* PtAlTeO6 (P42nm): r2SCAN interband ε_2 at 3 eV 1.4, interband ε_2 at 5 eV 3.4